Simulation summary

As1 F6 Li1(112̄6) surface [R3̄, No. 148]
functional: r2SCAN+rVV10
surface energy: 0.33 J m⁻²